DFT results

With HSEsol, we obtain for Cs2Pd3Se4 in Fmmm a theoretical E_g^dir of 2.15 eV, a mass density of 5.83 g/cm^3 and a signed distance to the hull of all other phases (positive above) of -102 meV atom⁻¹.

With r2SCAN+DMFT at 600 K, we obtain for Cr2GaN MAX phase (double counting: following, bands: r2scan, kelvin: 600) a minimum of the magnetic-ion character at the VBM and at the CBM (DMFT, 0 if gapless or if the gap is set by a wide band) of 0.00 %.